crystal & system & method & Hirshfeld charge on the Sb atom [e] & least positive Hirshfeld charge on one Cl atom [e] & most positive Hirshfeld charge on one Cl atom [e] & Hirshfeld charge on the dimethyl ether ligand [e] \\
\hline
gaseous SbCl3(OMe2) & name: trichloro(dimethyl ether)antimony & ωB97X-D3(BJ) & 0.47 & -0.22 & -0.18 & 0.10 \\